Simulation summary

Q: What does DFT-r2SCAN give for Ta replacing Zr neighboring the Zr vacancy in monoclinic ZrO2 (No. 14)?
A: The metastable ε(-1/-2) − Ev is 1.28 eV and the metastable ε(-2/-3) − Ev is 0.79 eV.

Q: What does DFT-r2SCAN give for the (110) Cu2HgSiSeS3 surface (No. 8) (top layer half a layer of Hg, then Se, from the bulk band edges)?
A: The VBM depth below vacuum is 4.92 eV.

Q: What does r2SCAN+U give for a random alloy of Ni1.75Mg0.25GeO4 (Fd-3m)?
A: The volume per atom is 10.0 Å3/atom.

Task: estimate the DFT-r2SCAN result for Mg6SeS5 (No. 12).
Answer: volume per atom 18.1 Å3/atom

Task: estimate the DFT-r2SCAN result for the (103) surface of DyCu2Ge2 (I4/mmm) (ending in Cu over Ge).
Answer: surface energy γ 1.06 J m-2

Task: estimate the RPA+ on r2SCAN's orbitals result for migration of the Al vacancy in AlN (wurtzite, q = -3) (remark: not checked against measurements).
Answer: barrier height for a single migration step of 3.07 Å (shortest jump length) 2.47 eV

Q: What does DD-RSH-CAM give for F on S's site in 1T-ZrS2 (P-3m1) (remark: further charges may be stable)?
A: The ε(+1/0) − Ev is 1.83 eV and the Ec − ε(+1/0) is 0.02 eV.

Task: estimate the DFT-r2SCAN result for the (10-11) Pd6Te surface (No. 166) (top layer Te, then Pd and, on the other side, top layer Pd, then Pd, Pd and Pd).
Answer: averaged surface energy E_surf 1.31 J m-2 and average of the principal surface stresses (mean of both faces, tension positive) 1.5 N/m

Task: estimate the DFT-HSE06 result for Li replacing Zn neighboring N replacing O in B4 ZnO (remark: Li_Zn probably holds its hole too weakly here).
Answer: binding energy (> 0 is attractive) for EF = Ev + Eg/2 0.28 eV and binding energy (> 0 is attractive) for n-type limit, EF = Ec -0.86 eV

Task: estimate the r2SCAN with HSE06 band edges result for Al replacing Zr in Sr7Zr(BO3)6 (No. 148) (remark: further charges may be stable).
Answer: unpaired-electron count n_unp at a net charge of 0 1 and unpaired-electron count n_unp at a net charge of -1 0.00

Task: estimate the r2SCAN+rVV10 with HSE06 band edges result for the Sb vacancy in BiSb3Te6 (No. 8) (2a site at x = 0.19, y = 0, z = 0.4, growth conditions giving the lowest defect formation energy).
Answer: defect formation energy at the valence band maximum (q = +1) 1.31 eV, defect formation energy at the valence band maximum (q = 0) 0.94 eV, defect formation energy at the valence band maximum (q = -1) 0.94 eV, defect formation energy at the valence band maximum (q = -2) 0.94 eV and defect formation energy at the valence band maximum (q = -3) 0.95 eV

Task: estimate the r2SCAN+rVV10 result for the (10-11) surface of Te (R-3) (ending in Te over Te, Te, Te and Te).
Answer: average surface stress (fxx + fyy)/2 (positive in tension) 0.0 N/m

Task: estimate the DFT-r2SCAN result for the (101) V5SiB2 T2 phase surface (top layer half a layer of V, then B, V and V).
Answer: electron work function 4.10 eV

Q: What does r2SCAN with HSE06 band edges give for Hf replacing Ta in BaTaF7 (No. 205)?
A: The ε(0/-1) − Ev is 1.92 eV and the Ec − ε(0/-1) is 6.14 eV.

Q: What does DD-RSH-CAM give for Ti replacing La in hexagonal La2O3?
A: The free-to-bound emission linewidth at 300 K (hole capture in charge state 0) is 0.85 eV.

Task: estimate the DFT-r2SCAN result for the (001) Ca3Ir3Zn surface (No. 63) (top layer CaIr, then Ca).
Answer: electron work function 3.05 eV

When CrTe (P63/mmc) is measured, the saturation moment per atom is 1.25 μB (0 K).
Task: estimate the DFT-r2SCAN result for NiAs-type CrTe (P63/mmc).
Answer: net magnetization 2.00 μ_B/atom

Task: estimate the r2SCAN+rVV10 result for electron self-trapping in KNaTe (No. 62) (remark: no self-trapped carrier was found).
Answer: stabilisation energy of the self-trapped state 0.00 eV

Q: What does DFT-HSE06 give for Sr replacing Ga in α-GaN?
A: The zero-phonon line for electron capture in charge state 0 is 2.24 eV, the Franck–Condon relaxation energy on electron trapping by the 0 charge state is 0.65 eV, the average phonon energy ⟨ħω⟩ for electron trapping at a defect of charge 0 is 54 meV, the Huang–Rhys factor S (lower bound, electron capture, q = 0) is 12.0, the classical ΔEb for nonradiative electron capture at charge 0 is 0.98 eV and the photoluminescence peak energy for radiative recombination of a conduction-band electron with the defect in charge state 0 is 1.59 eV.

Task: estimate the DFT-HSE06 result for P replacing Ge neighboring the Ge vacancy in zinc-blende SiGe (No. 216) (ordered alloy structure) (remark: P_Ge–v_Ge(+1) can rearrange into a lower defect; P_Ge–v_Ge can rearrange into a lower defect; v_Ge(0) can rearrange into a lower defect).
Answer: binding energy (> 0 is attractive) for p-type limit, EF = Ev 0.14 eV

Task: estimate the r2SCAN+rVV10 result for the (100) Zn2Sn2As3P surface (No. 5) (top layer half a layer of As, then ZnSn, from the bulk band edges).
Answer: VBM depth below vacuum 5.10 eV

Task: estimate the r2SCAN+rVV10 with HSE06 band edges result for As on the P site in CuPt-ordered In2AsP (under the most favorable growth conditions for the defect) (remark: Its formation energy is below zero at every Fermi level, so either the crystal takes up this defect in bulk, or a competing phase that would limit it isn't listed).
Answer: defect formation energy at the valence band maximum (q = 0) -0.18 eV

Q: What does DFT-HSE06 give for Se on the Zn site in HgZnSe2 (No. 33)?
A: The ε(+2/+1) − Ev is 0.29 eV, the Ec − ε(+2/+1) is 0.78 eV, the ε(+1/0) − Ev is 0.37 eV and the Ec − ε(+1/0) is 0.70 eV.

Task: estimate the DFT-r2SCAN result for the (10-10) surface of YAgSi (P-62m) (ending in half a plane of YAgSi over Ag).
Answer: out-of-plane displacement of outer yttrium atoms (positive away from the slab centre) -0.12 angstrom, out-of-plane displacement of outer silver atoms (positive away from the slab centre) -0.30 angstrom and out-of-plane displacement of outer silicon atoms (positive away from the slab centre) 0.00 angstrom

Q: What does DD-RSH-CAM give for interstitial Si in bridgmanite (MgSiO3) (Pnma) (remark: further charges may be stable)?
A: The ε(+4/+2) − Ev is 4.50 eV, the Ec − ε(+4/+2) is 5.37 eV, the ε(+2/0) − Ev is 7.26 eV and the Ec − ε(+2/0) is 2.62 eV.

Q: What does DFT-r2SCAN give for the (0001) LaRu3Si2 surface (No. 191) (top layer half a layer of Ru, then LaSi2)?
A: The electron work function is 3.76 eV.

Task: estimate the r2SCAN+rVV10 with HSE06 band edges result for the Sb vacancy in In3AlSb4 (No. 215) (remark: further charges may be stable).
Answer: zero-phonon energy for hole capture at a centre of charge 0 0.43 eV, Franck–Condon shift for hole capture at charge 0 0.34 eV, mean phonon energy ħω for hole capture at q = 0 8 meV, lower bound to the Huang-Rhys S factor for hole capture at a centre in charge state 0 42.3 and classical hole capture barrier (q = 0) 0.01 eV

Task: estimate the DFT-r2SCAN result for the (0001) Ta4Nb3 surface (No. 166) (top layer Nb, then Ta, Ta, Nb and Ta).
Answer: electron work function 3.70 eV

Q: What does r2SCAN with HSE06 band edges give for Si on the Al site in Al4SiO8 (No. 12) (on the 4i (0.46, 0, 0.28) site)?
A: The unpaired-electron count n_unp at a net charge of +1 is 0.00, the unpaired-electron count n_unp at a net charge of 0 is 1 and the unpaired-electron count n_unp at a net charge of -1 is 0.00.

Task: estimate the DFT-r2SCAN result for the (11-20) Co4GaGe3 surface (No. 146) (top layer Ge, then CoGa).
Answer: electron work function 4.86 eV

Q: What does r2SCAN+rVV10 give for the (0001) 1T-TaS2 surface (top layer S, then Ta)?
A: The E_cleav is 25.2 meV/Å^2 and the average surface stress (fxx + fyy)/2 (positive in tension) is -0.1 N/m.

Task: estimate the HSE06 on a learned potential's paths result for migration of the Cd vacancy in CdInPSe (No. 160) (ion charge: 2, path: the easiest).
Answer: activation barrier for hopping 1.08 eV